DFT results

Crystal	Symmetry	Theory	Formation energy [eV per atom]
GdY$_{3}$Fe$_{4}$O$_{12}$	Pm	r2SCAN+U	-2.86